When Mg(i) in cubic diamond (carbon) is calculated with r2SCAN meta-GGA (remark: this charge state isn't settled), the nearest-neighbour Mg–C distance, charge state -1 is 1.81 Å and the nearest-neighbour Mg–C distance, charge state -2 is 1.80 Å.